Simulation summary

- Hf substituting for Si near the interface of orthorhombic-phase Hf0.5Zr0.5O2(100) on amorphous SiO2, 1.2 Å from interface 2 in a-SiO2, coordinated by 4 O: HSE06 (remark: one site in one model; its rebonding leaves an atom further out short of a bond; involves a charge at which the stack's own anions bond to each other; this method missed its lab check) ε(+2/0) − E_VBM (orthorhombic Hf0.5Zr0.5O2) 1.14 eV, EC − ε(+2/0) for orthorhombic Hf0.5Zr0.5O2 4.43 eV, ε(+2/0) − E_VBM, a-SiO2 1.62 eV, CTL (+2/0) depth below the a-SiO2 CBM 5.85 eV
- single oxygen vacancy near the interface between (100)-oriented orthorhombic Hf0.5Zr0.5O2 and the amorphous Al2O3 beneath it, within non-crystalline Al2O3, 0.0 Å from interface no. 1: r2SCAN (remark: one site in one model; the glass itself may hold the carrier; the same calculation in HSE06 missed its lab check) ε(+1/0) − E_VBM (orthorhombic Hf0.5Zr0.5O2) 3.74 eV